DFT results

Compound  Space group  System  Theory  Remark  Result  experiment
VTe2  -  sheet, two layers, parallel, Te over a deeper Te  DFT-LDA  -  theoretical band gap 0.00 eV  -
TiHfO₄  Pmma  2/2 SL  GW (G₀W₀@PBE)  -  theoretical band gap 3.68 eV  TiHfO4 (orthorhombic, Pbcn): optical gap 3.42 eV (nanostructure, nanocrystalline sputtered film, allowed indirect transition, optical transmission)
PtSSe  -  nanosheet, double layer, interlayer rotation 180°, Se–Se eclipsed across the interface  HSE06 hybrid DFT  doubtful  electron affinity 5.09 eV  -
θ-TaN  -  -  RPBE  -  density of states within about 0.4 eV of the Fermi level 0.055 states/eV per atom  -
CsCl-type CsBr  -  -  GGA-PBEsol  -  electron effective mass 0.29 electron masses  -
Pt₃As  I4/mmm  -  GGA-PBE  -  formation energy -0.04 eV per atom  -
SnO₂  -  nanosheet, double layer, interlayer rotation 180°, O–O eclipsed across the interface  r²SCAN+D3(BJ)  -  electron affinity 5.75 eV  -
FeCrCN  P-6m2  3/3 SL  GGA-PBE  -  density 5.734 g/cm³; mean distance to the nearest neighbour 1.922 Å; lattice constant a 3.329 Å; lattice constant c 12.12 Å; mean distance from N to its 4 nearest neighbours 1.957 Å; mean distance from C to its 4 nearest neighbours 1.933 Å  -